Computed values

[a study of an altermagnet's splitting in HSE06 (with r²SCAN's k-mesh correction)] orthorhombic CsPd2F5 (Imma) (remark: from a coarse k-mesh): HSE06-calculated average altermagnetic (AM) splitting of opposite-spin bands = 0.048 eV
[a study of an altermagnet's splitting in HSE06 (with r²SCAN's k-mesh correction)] tetragonal LiPd2F6 (P42nm) (remark: from a coarse k-mesh): HSE06-calculated average altermagnetic (AM) splitting of opposite-spin bands = 0.036 eV
[a study of an altermagnet's splitting in HSE06 (with r²SCAN's k-mesh correction)] orthorhombic copper(II) hydroxyfluoride (Pna21): HSE06-calculated average altermagnetic (AM) splitting of opposite-spin bands = 0.013 eV
[a test of r²SCAN+U's magnetic order (no splitting calculated)] tetragonal LiNiCrF6 (P42nm): HSE06-calculated average altermagnetic (AM) splitting of opposite-spin bands = 0.000 eV
[a study of an altermagnet's splitting in HSE06 (with r²SCAN's k-mesh correction)] orthorhombic Mn2FeCl6 (Pnnm) (remark: from a coarse k-mesh): HSE06-calculated average altermagnetic (AM) splitting of opposite-spin bands = 0.099 eV
[a study of an altermagnet's splitting in HSE06 (with r²SCAN+rVV10's k-mesh correction)] manganese germanium phosphide chalcopyrite (remark: from a coarse k-mesh): HSE06-calculated average altermagnetic (AM) splitting of opposite-spin bands = 0.049 eV
[a study of an altermagnet's splitting in HSE06 (with r²SCAN's k-mesh correction)] tetragonal RbMn2SbS (I4mm): HSE06-calculated average altermagnetic (AM) splitting of opposite-spin bands = 0.248 eV
[a test of r²SCAN's magnetic order (no splitting calculated)] orthorhombic Ba4Cu2ZnMoO10 (Fmm2): HSE06-calculated average altermagnetic (AM) splitting of opposite-spin bands = 0.000 eV
[a study of an altermagnet's splitting in HSE06 (with r²SCAN+U's k-mesh correction)] orthorhombic MnSe2O5 (Pbcn) (remark: from a coarse k-mesh): HSE06-calculated average altermagnetic (AM) splitting of opposite-spin bands = 0.052 eV
[a study of an altermagnet's splitting in HSE06 (with r²SCAN's k-mesh correction)] tetragonal GeRuO4 (I41md): HSE06-calculated average altermagnetic (AM) splitting of opposite-spin bands = 0.094 eV
[a test of r²SCAN+U's magnetic order (no splitting calculated)] orthorhombic Mn3O5(OH) (Pmn21): HSE06-calculated average altermagnetic (AM) splitting of opposite-spin bands = 0.000 eV
[a test of r²SCAN+U's magnetic order (no splitting calculated)] monoclinic MgFe3O2(PO4)2 (P21/c): HSE06-calculated average altermagnetic (AM) splitting of opposite-spin bands = 0.000 eV